Computed values

Q: What does PET-OMAD-S (machine-learned potential) give for HfPd2Si2 (I4/mmm) (remark: without LO-TO splitting)?
A: The highest-frequency Γ mode without LO–TO splitting is 567 cm-1.